Ca2CrTaO6 (C2/m) by r2SCAN+U → electron mass (at 3° from the normal to the bc plane) 0.44 m_e, electron mass (along b) 1.3 m_e, electron mass (at 3° from c) 1.4 m_e
MgMn$_3$Pt$_{12}$ (P4/mmm) by r2SCAN meta-GGA → volume 15 Å³ per atom
C$_{11}$H$_{15}$N$_5$O$_2$ (P$\bar{1}$) by r2SCAN+rVV10 → distance to the next valence band 0.11 eV
Cs$_2$PdClF$_3$ (Amm2) by r2SCAN meta-GGA → electron density of states mass 6.2 m_e, effective density of conduction states at 300 K 3.9e+20 per cm³, distance to the next conduction band 2.94 eV, hole mass 3.4 m_e, hole density of states mass 11 m_e, effective density of valence states at 300 K 9.2e+20 per cm³
V$_2$RhAu (P4/mmm) by r2SCAN meta-GGA → mean interband ε2 from 800 to 2500 nm 44
BaSrAuSb (F$\bar{4}$3m), 197Au Mössbauer spectrum by r2SCAN+rVV10 → quadrupole splitting (Au) 0.00 mm/s
Ba$_2$PdAu (P4/mmm) by r2SCAN meta-GGA → states at Fermi level with spin-orbit coupling 0.49 per eV per atom
Zr6FeS2 (Pnnm) by r2SCAN meta-GGA → states at the Fermi level 0.71 per eV per atom
Li$_3$MnAsO$_6$ (C2) by r2SCAN+U → electron mass (along a) 4.8 m_e, electron mass (along b) 16 m_e, electron mass (normal to the ab plane) 20 m_e
SrRh6SiAs3 (P-6m2) by r2SCAN meta-GGA → field gradient Vzz (Sr) -1.58 ×10²¹ V/m², field gradient's asymmetry (Sr) 0.00, quadrupole coupling size (Sr) 11.7 MHz, highest NQR line (Sr) 1.94 MHz, field gradient Vzz (Si) -0.40 ×10²¹ V/m², field gradient's asymmetry (Si) 0.00
AgRu$_3$O$_{12}$ (R3c) by HSE06 hybrid DFT → theoretical band gap 0.2 eV
YNiPt (Imma) by r2SCAN meta-GGA → states at Fermi level with spin-orbit coupling 0.44 per eV per atom, cohesive energy with spin-orbit coupling 5.45 eV/atom